{"compound": "RbLiO", "space_group": "P63/mmc", "method": "HSE06 hybrid DFT", "calculated band gap [eV]": 3.83}
{"compound": "Ni2CaNaN2", "space_group": "P-4m2, no. 115", "method": "r2SCAN meta-GGA", "net magnetic moment [μB per atom]": 0.00}
{"compound": "NiSrF6", "space_group": "R-3m, no. 166", "method": "r2SCAN meta-GGA", "formation energy [eV per atom]": -2.74}
{"compound": "LiP3S2", "space_group": "P2_1/m, no. 11", "method": "r2SCAN meta-GGA", "calculated least direct gap [eV]": 1.24}